Task: estimate the r2SCAN+rVV10 result for Br-covered Cu(110) at a coverage of 8.4 Br atoms/nm², starting from the clean surface (surface area of 0.72 nm² per cell) (remark: from a provisional projection).
Answer: initial-state average ICOHP of the back bonds to Cu left unbroken, for surface Cu that gains 1 added Br neighbours -0.93 eV and average back-bond ICOHP to Cu after surface modification (unbroken bonds, surface Cu with 1 added Br) -0.80 eV